Calculated properties

Within HSE06+D3(BJ), a freestanding sheet of ScIBr in P2$_1$/m, monoclinic (4 layers) is found to have an electron work function of 3.14 eV.